wurtzite GaN (space group P63mc), Ga on N's site, in its lowest form at each charge by DD-r²SCAN (remark: not checked against measurements) => lowest of the three principal elastic dipole components, charge +1, Fermi level pinned to the VBM (positive = lattice dilation) 21.7 eV, middle of the three eigenvalues of the elastic dipole P, charge state q = +1, Fermi level pinned at the VBM, P > 0 for expansion 23.5 eV, elastic dipole tensor, max. principal value (q = +1, E$_{F}$ at VBM, > 0 for expansion) 23.5 eV
cubic Nb (niobium) (space group Im$\bar{3}$m), rhenium–vacancy pair, in the lowest form on its migration path by r2SCAN meta-GGA (remark: the same calculation in PBEsol missed its lab check) => P$_{min}$, lowest principal value of the elastic dipole tensor P$_{ij}$ (P > 0 for expansion) -12.8 eV, second-largest principal component of the elastic dipole tensor (positive if the defect expands the lattice) -12.8 eV, maximum eigenvalue of the elastic dipole tensor P$_{ij}$ (positive = expansive) -12.6 eV
wurtzite zinc oxide (space group P6$_{3}$mc), carbon on the oxygen site, in its lowest form at each charge by DD-r²SCAN (remark: not checked against measurements) => minimum principal component of the elastic dipole tensor for q = 0 (positive = expansive) 1.4 eV, median of the three elastic dipole tensor eigenvalues for the defect with charge 0 (positive when the crystal tends to expand) 2.2 eV, largest eigenvalue of the defect force-dipole tensor at charge 0 (positive when the defect expands the lattice) 6.1 eV
baddeleyite-type hafnium oxide, complex of nitrogen on the oxygen site and carbon on the oxygen site, in its lowest form at each charge by HSE06 hybrid DFT (remark: not checked against measurements) => lowest of the three principal elastic dipole components, charge +1, Fermi level pinned to the VBM (positive = lattice dilation) -5.1 eV, middle of the three eigenvalues of the elastic dipole P, charge state q = +1, Fermi level pinned at the VBM, P > 0 for expansion 2.1 eV, elastic dipole tensor, max. principal value (q = +1, E$_{F}$ at VBM, > 0 for expansion) 4.4 eV
B20 cobalt monosilicide, tungsten on the cobalt site by DFT (PBEsol) (remark: not checked against measurements) => P$_{min}$, lowest principal value of the elastic dipole tensor P$_{ij}$ (P > 0 for expansion) 15.8 eV, second-largest principal component of the elastic dipole tensor (positive if the defect expands the lattice) 15.8 eV, maximum eigenvalue of the elastic dipole tensor P$_{ij}$ (positive = expansive) 16.1 eV
hexagonal La2O3 (space group P-3m1), C on La's site, in its lowest form at each charge by HSE06 hybrid DFT (remark: not checked against measurements) => lowest of the three principal elastic dipole components, charge +1, Fermi level pinned to the VBM (positive = lattice dilation) -3.0 eV, middle of the three eigenvalues of the elastic dipole P, charge state q = +1, Fermi level pinned at the VBM, P > 0 for expansion -2.6 eV, elastic dipole tensor, max. principal value (q = +1, E$_{F}$ at VBM, > 0 for expansion) 7.8 eV
corundum (alumina), lithium on the aluminum site, in its lowest form at each charge by DD-r²SCAN (remark: not checked against measurements) => minimum principal component of the elastic dipole tensor for q = 0 (positive = expansive) -3.0 eV, median of the three elastic dipole tensor eigenvalues for the defect with charge 0 (positive when the crystal tends to expand) 7.5 eV, largest eigenvalue of the defect force-dipole tensor at charge 0 (positive when the defect expands the lattice) 14.2 eV
β-Ga2O3 (space group C2/m), Ca on Ga's site, in its lowest form at each charge by HSEsol (remark: the supercell may bias an open shell's anisotropy; not checked against measurements) => minimum principal component of the elastic dipole tensor for q = 0 (positive = expansive) 8.7 eV, median of the three elastic dipole tensor eigenvalues for the defect with charge 0 (positive when the crystal tends to expand) 13.5 eV, largest eigenvalue of the defect force-dipole tensor at charge 0 (positive when the defect expands the lattice) 16.6 eV
α-germanium, interstitial gold atom, in the lowest form on its migration path by DFT (PBEsol) (remark: the same calculation in r2SCAN missed its lab check) => lowest of the three principal elastic dipole components, charge +1, Fermi level pinned to the VBM (positive = lattice dilation) 8.0 eV, middle of the three eigenvalues of the elastic dipole P, charge state q = +1, Fermi level pinned at the VBM, P > 0 for expansion 10.7 eV, elastic dipole tensor, max. principal value (q = +1, E$_{F}$ at VBM, > 0 for expansion) 10.7 eV
HfSiO4 (space group I41/amd), vacancy of Si, in its lowest form at each charge by DD-r²SCAN (remark: the supercell may bias an open shell's anisotropy; not checked against measurements) => lowest of the three principal elastic dipole components, charge -1, Fermi level pinned to the VBM (positive = lattice dilation) -3.7 eV, middle of the three eigenvalues of the elastic dipole P, charge state q = -1, Fermi level pinned at the VBM, P > 0 for expansion 6.9 eV, elastic dipole tensor, max. principal value (q = -1, E$_{F}$ at VBM, > 0 for expansion) 13.0 eV
bixbyite indium oxide (space group Ia$\bar{3}$), complex of an interstitial hydrogen atom and an interstitial fluorine atom, in its lowest form at each charge by DD-r²SCAN (remark: the supercell may bias an open shell's anisotropy; not checked against measurements) => lowest of the three principal elastic dipole components, charge +1, Fermi level pinned to the VBM (positive = lattice dilation) 6.8 eV, middle of the three eigenvalues of the elastic dipole P, charge state q = +1, Fermi level pinned at the VBM, P > 0 for expansion 14.4 eV, elastic dipole tensor, max. principal value (q = +1, E$_{F}$ at VBM, > 0 for expansion) 16.5 eV
face-centered cubic iridium, titanium–vacancy pair, in the lowest form on its migration path by r2SCAN meta-GGA (remark: a rival form or path lies close; the same calculation in PBEsol missed its lab check) => P$_{min}$, lowest principal value of the elastic dipole tensor P$_{ij}$ (P > 0 for expansion) -12.8 eV, second-largest principal component of the elastic dipole tensor (positive if the defect expands the lattice) -10.4 eV, maximum eigenvalue of the elastic dipole tensor P$_{ij}$ (positive = expansive) -9.6 eV
orthorhombic Si$_{2}$N$_{2}$O (disilicon dinitride oxide) (space group Cmc2$_{1}$), chromium on the silicon site, in its lowest form at each charge by DD-r²SCAN (remark: the supercell may bias an open shell's anisotropy; not checked against measurements) => lowest of the three principal elastic dipole components, charge -1, Fermi level pinned to the VBM (positive = lattice dilation) 5.7 eV, middle of the three eigenvalues of the elastic dipole P, charge state q = -1, Fermi level pinned at the VBM, P > 0 for expansion 8.9 eV, elastic dipole tensor, max. principal value (q = -1, E$_{F}$ at VBM, > 0 for expansion) 17.3 eV
β-silicon nitride, silver on the silicon site, in its lowest form at each charge by HSE06 hybrid DFT (remark: not checked against measurements) => lowest of the three principal elastic dipole components, charge -3, Fermi level pinned to the VBM (positive = lattice dilation) 18.0 eV, middle of the three eigenvalues of the elastic dipole P, charge state q = -3, Fermi level pinned at the VBM, P > 0 for expansion 30.8 eV, elastic dipole tensor, max. principal value (q = -3, E$_{F}$ at VBM, > 0 for expansion) 31.7 eV
rutile GeO2 (space group P42/mnm), Mn on Ge's site, in its lowest form at each charge by DD-r²SCAN (remark: the supercell may bias an open shell's anisotropy; not checked against measurements) => minimum principal component of the elastic dipole tensor for q = 0 (positive = expansive) -0.7 eV, median of the three elastic dipole tensor eigenvalues for the defect with charge 0 (positive when the crystal tends to expand) 0.1 eV, largest eigenvalue of the defect force-dipole tensor at charge 0 (positive when the defect expands the lattice) 0.5 eV
α-quartz SiO2 (space group P3221), Fe on Si's site, in its lowest form at each charge by DD-r²SCAN (remark: the supercell may bias an open shell's anisotropy; not checked against measurements) => minimum principal component of the elastic dipole tensor for q = 0 (positive = expansive) -0.7 eV, median of the three elastic dipole tensor eigenvalues for the defect with charge 0 (positive when the crystal tends to expand) 1.5 eV, largest eigenvalue of the defect force-dipole tensor at charge 0 (positive when the defect expands the lattice) 4.0 eV
MgO (space group Fm-3m), interstitial P, in the lowest form on its migration path by DFT (PBEsol) (remark: a rival form or path lies close; not checked against measurements) => lowest of the three principal elastic dipole components, charge +3, Fermi level pinned to the VBM (positive = lattice dilation) 27.3 eV, middle of the three eigenvalues of the elastic dipole P, charge state q = +3, Fermi level pinned at the VBM, P > 0 for expansion 27.3 eV, elastic dipole tensor, max. principal value (q = +3, E$_{F}$ at VBM, > 0 for expansion) 39.9 eV
3C-SiC (space group F-43m), vacancy of C next to a vacancy of C, in its lowest form at each charge by r2SCAN meta-GGA (remark: not checked against measurements) => minimum principal component of the elastic dipole tensor for q = 0 (positive = expansive) -25.6 eV, median of the three elastic dipole tensor eigenvalues for the defect with charge 0 (positive when the crystal tends to expand) 4.9 eV, largest eigenvalue of the defect force-dipole tensor at charge 0 (positive when the defect expands the lattice) 13.2 eV
zinc-blende SiGe, complex of antimony on the silicon site and phosphorus on the germanium site, an ordered alloy, in its lowest form at each charge by DD-r²SCAN (remark: not checked against measurements) => minimum principal component of the elastic dipole tensor for q = 0 (positive = expansive) 1.5 eV, median of the three elastic dipole tensor eigenvalues for the defect with charge 0 (positive when the crystal tends to expand) 1.5 eV, largest eigenvalue of the defect force-dipole tensor at charge 0 (positive when the defect expands the lattice) 12.6 eV
alpha-tungsten, silver–vacancy pair, in the lowest form on its migration path by r2SCAN meta-GGA (remark: the same calculation in PBEsol missed its lab check) => P$_{min}$, lowest principal value of the elastic dipole tensor P$_{ij}$ (P > 0 for expansion) -13.2 eV, second-largest principal component of the elastic dipole tensor (positive if the defect expands the lattice) -8.4 eV, maximum eigenvalue of the elastic dipole tensor P$_{ij}$ (positive = expansive) -8.4 eV
monoclinic InGaZnO$_{4}$ (IGZO) (space group P2/m), complex of an interstitial fluorine atom and fluorine on the oxygen site, with its cations ordered, in its lowest form at each charge by DD-r²SCAN (remark: the supercell may bias an open shell's anisotropy; not checked against measurements) => lowest of the three principal elastic dipole components, charge +2, Fermi level pinned to the VBM (positive = lattice dilation) 16.6 eV, middle of the three eigenvalues of the elastic dipole P, charge state q = +2, Fermi level pinned at the VBM, P > 0 for expansion 19.0 eV, elastic dipole tensor, max. principal value (q = +2, E$_{F}$ at VBM, > 0 for expansion) 20.3 eV
cubic Pt (platinum) (space group Fm$\bar{3}$m), zirconium–vacancy pair, in the lowest form on its migration path by DFT (PBEsol) (remark: a rival form or path lies close; this method missed its lab check) => P$_{min}$, lowest principal value of the elastic dipole tensor P$_{ij}$ (P > 0 for expansion) -5.1 eV, second-largest principal component of the elastic dipole tensor (positive if the defect expands the lattice) -4.8 eV, maximum eigenvalue of the elastic dipole tensor P$_{ij}$ (positive = expansive) -4.8 eV
diamond cubic silicon, substitutional iron, in its lowest form at each charge by r2SCAN meta-GGA => lowest of the three principal elastic dipole components, charge +1, Fermi level pinned to the VBM (positive = lattice dilation) -2.1 eV, middle of the three eigenvalues of the elastic dipole P, charge state q = +1, Fermi level pinned at the VBM, P > 0 for expansion -2.1 eV, elastic dipole tensor, max. principal value (q = +1, E$_{F}$ at VBM, > 0 for expansion) 4.9 eV
tetragonal rutile tin dioxide, aluminum on the tin site, in its lowest form at each charge by r2SCAN meta-GGA (remark: not checked against measurements) => lowest of the three principal elastic dipole components, charge -1, Fermi level pinned to the VBM (positive = lattice dilation) -13.8 eV, middle of the three eigenvalues of the elastic dipole P, charge state q = -1, Fermi level pinned at the VBM, P > 0 for expansion -9.7 eV, elastic dipole tensor, max. principal value (q = -1, E$_{F}$ at VBM, > 0 for expansion) -7.7 eV
zinc-blende gallium phosphide, complex of an interstitial hydrogen atom and oxygen on the phosphorus site, in its lowest form at each charge by r2SCAN meta-GGA (remark: not checked against measurements) => minimum principal component of the elastic dipole tensor for q = 0 (positive = expansive) -10.4 eV, median of the three elastic dipole tensor eigenvalues for the defect with charge 0 (positive when the crystal tends to expand) -10.4 eV, largest eigenvalue of the defect force-dipole tensor at charge 0 (positive when the defect expands the lattice) 8.8 eV
khatyrkite (copper dialuminide), zirconium on the aluminum site by RPBE (remark: not checked against measurements) => P$_{min}$, lowest principal value of the elastic dipole tensor P$_{ij}$ (P > 0 for expansion) -0.5 eV, second-largest principal component of the elastic dipole tensor (positive if the defect expands the lattice) 3.1 eV, maximum eigenvalue of the elastic dipole tensor P$_{ij}$ (positive = expansive) 8.6 eV
cubic Al (aluminum) (space group Fm$\bar{3}$m), platinum–vacancy pair, in the lowest form on its migration path by RPBE (remark: the same calculation in PBEsol missed its lab check) => P$_{min}$, lowest principal value of the elastic dipole tensor P$_{ij}$ (P > 0 for expansion) -6.9 eV, second-largest principal component of the elastic dipole tensor (positive if the defect expands the lattice) -4.6 eV, maximum eigenvalue of the elastic dipole tensor P$_{ij}$ (positive = expansive) -4.6 eV
wurtzite AlN (space group P63mc), Ti on Al's site, in its lowest form at each charge by DD-r²SCAN (remark: not checked against measurements) => lowest of the three principal elastic dipole components, charge -1, Fermi level pinned to the VBM (positive = lattice dilation) 0.3 eV, middle of the three eigenvalues of the elastic dipole P, charge state q = -1, Fermi level pinned at the VBM, P > 0 for expansion 17.1 eV, elastic dipole tensor, max. principal value (q = -1, E$_{F}$ at VBM, > 0 for expansion) 17.1 eV
cubic C (carbon) (space group Fd$\bar{3}$m), native carbon interstitial, in its lowest form at each charge by HSE06 hybrid DFT => lowest of the three principal elastic dipole components, charge +1, Fermi level pinned to the VBM (positive = lattice dilation) 10.0 eV, middle of the three eigenvalues of the elastic dipole P, charge state q = +1, Fermi level pinned at the VBM, P > 0 for expansion 26.0 eV, elastic dipole tensor, max. principal value (q = +1, E$_{F}$ at VBM, > 0 for expansion) 54.7 eV
MnP-type nickel monosilicide, gallium on the silicon site by RPBE (remark: not checked against measurements) => P$_{min}$, lowest principal value of the elastic dipole tensor P$_{ij}$ (P > 0 for expansion) 1.8 eV, second-largest principal component of the elastic dipole tensor (positive if the defect expands the lattice) 2.7 eV, maximum eigenvalue of the elastic dipole tensor P$_{ij}$ (positive = expansive) 3.7 eV
cubic Cu$_{2}$O (cuprous oxide) (space group Pn$\bar{3}$m), nitrogen on the oxygen site, in its lowest form at each charge by r2SCAN meta-GGA (remark: the supercell may bias an open shell's anisotropy; not checked against measurements) => minimum principal component of the elastic dipole tensor for q = 0 (positive = expansive) -2.2 eV, median of the three elastic dipole tensor eigenvalues for the defect with charge 0 (positive when the crystal tends to expand) -0.7 eV, largest eigenvalue of the defect force-dipole tensor at charge 0 (positive when the defect expands the lattice) -0.4 eV
c-boron nitride, nickel on the boron site, in its lowest form at each charge by r2SCAN meta-GGA (remark: not checked against measurements) => lowest of the three principal elastic dipole components, charge -1, Fermi level pinned to the VBM (positive = lattice dilation) 20.5 eV, middle of the three eigenvalues of the elastic dipole P, charge state q = -1, Fermi level pinned at the VBM, P > 0 for expansion 20.5 eV, elastic dipole tensor, max. principal value (q = -1, E$_{F}$ at VBM, > 0 for expansion) 28.0 eV